First-principles data

formula  symmetry  functional  formation energy per atom [eV atom⁻¹]
Pd7Se2  P21/c  DFT-r2SCAN  -0.17